Simulation summary

When intermetallic YScNi2Zn(100) surface in Imm2 (film 10.3 angstroms in thickness) is calculated with HSE06, the vacuum work function is 3.55 eV.